Simulation summary

We ran DFT (LDA) on PbSiGe$_{4}$ (Cc, monoclinic) (remark: doubtful: it includes the strain energy of another functional's geometry) and found that its energy of mixing ΔE$_{mix}$ (reference states: PbGe$_{2}$ and SiGe$_{2}$, both in space group Imm2) is 13.66 meV per atom.
When HfZrAg2 (P4mm) is calculated with DFT-r2SCAN, the N(E) within ~0.2 eV of E$_{F}$ is 0.529 states/eV per atom and the average band velocity magnitude at E$_{F}$ is 4.725 10⁵ m/s.
We ran DFT-HSE06 on CaZn$_{2}$Ga$_{4}$ (I4/mmm, tetragonal) and found that its average volume per atom is 19 A^3/atom.
We ran DFT-PBEsol on Au$_{3}$Al (P$\bar{6}$m2, hexagonal) and found that its electron-phonon resistivity at 300 K is 9 uOhm cm.